CaCl2-type CaBr2 (space group Pnnm, no. 58), biaxial ε∥ = +1.2%, (100) plane / DFT-PBEsol / mean electron effective mass: 0.79 electron masses
Al4PAs2Sb (space group Pmm2) / rSCAN / hole mass (harmonic mean over directions): 0.349 m_e
ScGa2AlO6 (space group R3, no. 146) / MACE-MPA-0 (machine-learned potential) / shear modulus (Hill average): 84.65 GPa / Young's modulus (Hill average): 220.3 GPa / elastic constant C11: 347.3 GPa / elastic constant C12: 159.6 GPa / elastic constant C13: 103.6 GPa / elastic constant C33: 266.4 GPa
IrMnO4 (space group Cmmm, no. 65) / WC (remark: not the ground state) / net magnetic moment: 0.36 μB per atom